Calculated properties

[HSE06+D3(BJ)] V2Sn2S3Se5 (space group Cm), 2D form, 1-layer: calculated energy gap = 0.00 eV
[HSE12s] Sc4RhInGa2 (10-10) surface (space group R-3m), 4.1-Å-thick slab: calculated energy gap = 0.00 eV